Calculated properties

Formula  Space group  System  Theory  Remark  Result
SnSi2CGe2  P3m1, trigonal  -  PBE  doubtful: the cell's symmetry or starting geometry may have kept it from a lower structure  density of states within about 0.2 eV of the Fermi level 0.229 states/eV per atom
MgTaNbO6  P-421m  -1.5% biaxial strain in the (100) plane  PBEsol  -  mean electron mass 1.57 m_e